{"formula": "bare wurtzite ZnO(10-10)", "case": "surface Zn atom (bonded to H and 3 O; 0.1 Å above the adsorbate-free surface's top heavy atom) beside reacted Si2H6 (split into H4Si2 (on O and Zn) and 2 × H (on Zn)), coverage 0.75 per nm²", "xc": "HSE06 ΔSCF on r2SCAN+rVV10 geometries", "remark": "its lab check passed, but had no case like this; other products may be lower", "Zn 2p3/2 binding energy shift relative to the substrate peak [eV]": 0.85}